DFT results

Zr4TiNb3Ge4 (space group I-42m)
functional: PBEsol+DMFT
highest long-lived on-site d-electron moment in the paramagnetic (PM) phase: 0.160 Bohr magnetons
maximum instantaneous local moment of a d shell: 1.728 Bohr magnetons
quasiparticle mass enhancement 1/Z: 1.082

RbTlPdF3Br (space group Pm)
functional: AM05
volume per atom: 23.4 Å3/atom

Ca2LaNi (space group P4mm)
functional: r2SCAN+rVV10
volume per atom: 30.5 Å3/atom

Mg6LaSc (space group P4/mmm)
functional: GGA-PBEsol
minimum optical phonon frequency ω_min at the Γ point (imaginary modes negative): 60.42 1/cm
phonon-limited basal-plane resistivity at 300 K: 21.13 μΩ·cm
c-axis electron-phonon resistivity at 300 K: 26.00 μΩ·cm
electron-phonon coupling parameter: 0.298
electronic mean free path ℓ at 300 K: 7.494 nm